DFT results

Q: What does HSE12 give for Al4P2AsSb [Amm2] (-0.75% biaxial strain in the (001) plane)?
A: The calculated smallest direct gap is 1.454 eV.

Task: estimate the HSE06 result for ZrMoZn6 intermetallic [P4/mmm] (remark: without LO-TO splitting).
Answer: highest zone-center phonon frequency 220 cm⁻¹